Simulation summary

When Hf2Fe7 (C2/m) is calculated with PBEsol, the net spin moment is 1.44 μB/atom.

We ran PBEsol on Sc4CoZnGa2 (R-3m, no. 166) and found that its net spin moment is 0.07 μB/atom.

When CuNi (P-6m2, no. 187) (3 + 3 superlattice) is calculated with SOGGA, the net spin moment is 0.27 μB/atom.

When Sc4Mn2Fe2Si3Ge (Pm, no. 6) (2 + 2 superlattice) is calculated with r2SCAN, the net spin moment is 0.97 μB/atom.